Simulation summary

r2SCAN gives BaZrGe₂O₇ in C2 an elastic constant (C11) of 239 GPa, an elastic constant (C12) of 65.1 GPa, an elastic constant (C13) of 87.5 GPa, an elastic constant (C22) of 132 GPa, an elastic constant (C23) of 102 GPa and an elastic constant (C33) of 178 GPa.
r2SCAN predicts that BiZnVO₅ in P2₁/c has an elastic constant (C46) of 3.2 GPa.
r2SCAN predicts that HfZr₃Sb₂As₂ in P3m1 has an elastic constant (C11) of 167 GPa, an elastic constant (C12) of 77.3 GPa, an elastic constant (C13) of 90.6 GPa, an elastic constant (C33) of 188 GPa, an elastic constant (C44) of 108 GPa and an elastic constant (C14) of -0.6 GPa.
r2SCAN predicts that Cu₂Au₃ in I4/mmm has an elastic constant (C11) of 181 GPa, an elastic constant (C12) of 142 GPa, an elastic constant (C13) of 148 GPa, an elastic constant (C33) of 162 GPa, an elastic constant (C44) of 49.0 GPa and an elastic constant (C66) of 34.9 GPa.
r2SCAN+rVV10 predicts that Y₆Rh₂AuTe₃ in C2/m has an elastic constant (C11) of 107 GPa, an elastic constant (C12) of 39.1 GPa, an elastic constant (C13) of 53.4 GPa, an elastic constant (C22) of 107 GPa, an elastic constant (C23) of 53.0 GPa and an elastic constant (C33) of 118 GPa.
r2SCAN gives RhPdCuIn in F4̄3m an elastic constant (C11) of 212 GPa, an elastic constant (C12) of 151 GPa and an elastic constant (C44) of 91.1 GPa.
r2SCAN+rVV10 predicts that Ba₂CuAu in R3m has an elastic constant (C11) of 46.9 GPa, an elastic constant (C12) of 19.9 GPa, an elastic constant (C13) of 9.1 GPa, an elastic constant (C33) of 25.2 GPa, an elastic constant (C44) of 3.9 GPa and an elastic constant (C14) of 1.7 GPa.
r2SCAN gives BaNiN in Pnma an elastic constant (C11) of 101 GPa, an elastic constant (C12) of 42.4 GPa, an elastic constant (C13) of 51.9 GPa, an elastic constant (C22) of 96.0 GPa, an elastic constant (C23) of 44.8 GPa and an elastic constant (C33) of 85.2 GPa.
r2SCAN gives Cu₃PS₄ in Pmn2₁ an elastic constant (C44) of 34.0 GPa, an elastic constant (C55) of 35.5 GPa and an elastic constant (C66) of 36.2 GPa.
r2SCAN+rVV10 predicts that C₁₂H₁₈Cu₄I₄N₄ in P1̄ has an elastic constant (C11) of 36.4 GPa, an elastic constant (C12) of 11.5 GPa, an elastic constant (C13) of 13.7 GPa, an elastic constant (C22) of 34.1 GPa, an elastic constant (C23) of 19.8 GPa and an elastic constant (C33) of 26.6 GPa.
r2SCAN+rVV10 gives BaAg₂SnTe₃S in P1 an elastic constant (C24) of -4.4 GPa, an elastic constant (C25) of 3.9 GPa, an elastic constant (C26) of -0.5 GPa, an elastic constant (C34) of -2.4 GPa, an elastic constant (C35) of 3.2 GPa and an elastic constant (C36) of 1.8 GPa.
r2SCAN predicts that NbCrFe in Imma has an elastic constant (C44) of 95.6 GPa, an elastic constant (C55) of 80.7 GPa and an elastic constant (C66) of 64.8 GPa.
r2SCAN+rVV10 gives C₇H₉Br₄NTi in Aea2 an elastic constant (C44) of 6.1 GPa, an elastic constant (C55) of 0.3 GPa and an elastic constant (C66) of 0.5 GPa.
r2SCAN predicts that Fe₅Ir₃ in Cmmm has an elastic constant (C11) of 350 GPa, an elastic constant (C12) of 185 GPa, an elastic constant (C13) of 180 GPa, an elastic constant (C22) of 413 GPa, an elastic constant (C23) of 116 GPa and an elastic constant (C33) of 405 GPa.
r2SCAN+rVV10 predicts that Sr2LaSnO in P4/mmm has an elastic constant (C11) of 108 GPa, an elastic constant (C12) of 29.5 GPa, an elastic constant (C13) of 34.8 GPa, an elastic constant (C33) of 123 GPa, an elastic constant (C44) of 39.7 GPa and an elastic constant (C66) of 38.5 GPa.
r2SCAN gives ZrTaC in C2/m (remark: elastically unstable) an elastic constant (C46) of -93.7 GPa.
r2SCAN gives Ba₂Ag₃GaAl₄ in P4̄m2 an elastic constant (C11) of 99.2 GPa, an elastic constant (C12) of 25.3 GPa, an elastic constant (C13) of 45.8 GPa, an elastic constant (C33) of 71.4 GPa, an elastic constant (C44) of 30.6 GPa and an elastic constant (C66) of 17.9 GPa.
r2SCAN+rVV10 predicts that C₈H₁₁N₃O₄ in P2₁ has an elastic constant (C11) of 25.6 GPa, an elastic constant (C12) of 28.1 GPa, an elastic constant (C13) of 13.0 GPa, an elastic constant (C22) of 39.9 GPa, an elastic constant (C23) of 14.7 GPa and an elastic constant (C33) of 44.0 GPa.
r2SCAN gives Sc6O5N in C2/m an elastic constant (C46) of 26.2 GPa.
r2SCAN predicts that BaWO₄ in P2₁/m has an elastic constant (C46) of 5.8 GPa.
r2SCAN+rVV10 gives C₆H₄ClOTl in I4̄ an elastic constant (C11) of 15.1 GPa, an elastic constant (C12) of 10.7 GPa, an elastic constant (C13) of 11.4 GPa, an elastic constant (C33) of 18.0 GPa, an elastic constant (C44) of 6.3 GPa and an elastic constant (C66) of 6.6 GPa.
r2SCAN gives ZrCu₄Ga in F4̄3m an elastic constant (C11) of 148 GPa, an elastic constant (C12) of 146 GPa and an elastic constant (C44) of 62.9 GPa.
r2SCAN gives perovskite CaTcO₃ an elastic constant (C11) of 313 GPa, an elastic constant (C12) of 107 GPa, an elastic constant (C13) of 171 GPa, an elastic constant (C22) of 358 GPa, an elastic constant (C23) of 104 GPa and an elastic constant (C33) of 281 GPa.
r2SCAN predicts that Ag₅ScF₈ in C2 has an elastic constant (C11) of 79.6 GPa, an elastic constant (C12) of 49.3 GPa, an elastic constant (C13) of 45.2 GPa, an elastic constant (C22) of 98.0 GPa, an elastic constant (C23) of 56.8 GPa and an elastic constant (C33) of 72.9 GPa.
r2SCAN+U predicts that V2O3F in Cmcm has an elastic constant (C11) of 450 GPa, an elastic constant (C12) of 76.9 GPa, an elastic constant (C13) of 98.3 GPa, an elastic constant (C22) of 122 GPa, an elastic constant (C23) of 144 GPa and an elastic constant (C33) of 315 GPa.
r2SCAN predicts that Ca8In2Bi in C2/m has an elastic constant (C11) of 37.4 GPa, an elastic constant (C12) of 17.5 GPa, an elastic constant (C13) of 14.8 GPa, an elastic constant (C22) of 54.7 GPa, an elastic constant (C23) of 20.4 GPa and an elastic constant (C33) of 44.2 GPa.
r2SCAN predicts that Ir3Te4S2 in C2/m has an elastic constant (C44) of 62.9 GPa, an elastic constant (C55) of 64.2 GPa, an elastic constant (C66) of 54.1 GPa, an elastic constant (C15) of -12.0 GPa, an elastic constant (C25) of 7.8 GPa and an elastic constant (C35) of 4.1 GPa.
r2SCAN predicts that Mg8AuAl2 in Immm has an elastic constant (C44) of 25.1 GPa, an elastic constant (C55) of 13.5 GPa and an elastic constant (C66) of 40.5 GPa.
r2SCAN predicts that Rb₂SiH₂F₄ in C2/m has an elastic constant (C11) of 56.7 GPa, an elastic constant (C12) of 19.3 GPa, an elastic constant (C13) of 14.8 GPa, an elastic constant (C22) of 56.3 GPa, an elastic constant (C23) of 16.2 GPa and an elastic constant (C33) of 39.0 GPa.
r2SCAN+rVV10 gives NaGdCl₄ in P1̄ an elastic constant (C11) of 40.3 GPa, an elastic constant (C12) of 17.7 GPa, an elastic constant (C13) of 18.1 GPa, an elastic constant (C22) of 49.0 GPa, an elastic constant (C23) of 13.0 GPa and an elastic constant (C33) of 50.4 GPa.
r2SCAN gives Nb6RuPt in Pm-3 an elastic constant (C11) of 420 GPa, an elastic constant (C12) of 120 GPa and an elastic constant (C44) of 75.1 GPa.
r2SCAN gives LaPtSi in P2₁3 an elastic constant (C11) of 140 GPa, an elastic constant (C12) of 99.5 GPa and an elastic constant (C44) of 35.7 GPa.